Simulation summary

* FePdAl2 [P4/mmm], (110) surface, film 8.3 angstroms in thickness: AM05 magnetic moment 0.2 Bohr magnetons per atom
* MgAl2TiO6 [R3], S substituting for O (site 1 of 2), 1 in 24: HSE06 hybrid DFT substitutional energy 5.4 eV
* Ca2NiN2 [I4/mmm], O substituting for N, 1 in 12: HSE06 hybrid DFT theoretical maximum bandgap in the neighbourhood of the Fermi energy 2.043 eV, theoretical occupied-unoccupied gap 2.043 eV, total spin moment m_s of the cell 1 Bohr magnetons, maximum local spin moment 1.320 Bohr magnetons
* Ta3WMn2 [P4/mmm]: MACE-MPA-0 (machine-learned potential) (remark: without LO-TO splitting) highest Γ-point phonon frequency 256 1/cm
* RuPtNi3Al5 [P4mm], (110) surface, 4.2 Å film: r2SCAN meta-GGA mean distance to the closest neighbouring atom 2.471 angstrom, height difference between the highest and lowest nuclei in the film 2.224 angstrom, min. internuclear distance 2.415 angstrom
* V3Mo [Cmcm], (010) surface, 4.2 Å film: r2SCAN+SOC DOS within ~0.2 eV of E_F 1.528 states/eV per atom
* cobalt (Co) [Fm-3m], (111) surface, film 14.0 angstroms in thickness: DFT (PBEsol) magnetic moment 1.6 Bohr magnetons per atom
* Sc5In3N8 [P2/m], neutral In vacancy defect (site 2 of 2), 32 atoms/cell: r2SCAN meta-GGA average outward displacement of the defect's nearest neighbors 0.124 angstrom, largest host-atom relaxation distance 0.126 angstrom
* ScInW2O8 [P-3m1], Mo substituting for W, doped with 25% molybdenum: DFT (PBEsol) theoretical maximum bandgap in the neighbourhood of the Fermi energy 2.920 eV, theoretical occupied-unoccupied gap 2.920 eV
* potassium germanium trichloride (KGeCl3) [P2_1/m], In substituting for Ge, sublattice concentration 1/6: HSE06 hybrid DFT theoretical maximum bandgap in the neighbourhood of the Fermi energy 2.075 eV, theoretical occupied-unoccupied gap 1.487 eV, total spin moment m_s of the cell 1 Bohr magnetons, maximum local spin moment 0.265 Bohr magnetons
* Zr3FeSi3 [C2/m], Co substituting for Fe, sublattice concentration 1/6: HSE06 hybrid DFT DOS within ~0.4 eV of E_F 0.322 states/eV per atom
* La2Sb [P4/nmm], neutral Sb vacancy defect, 24 atoms/cell: DFT-LDA DOS within ~0.4 eV of E_F 1.419 states/eV per atom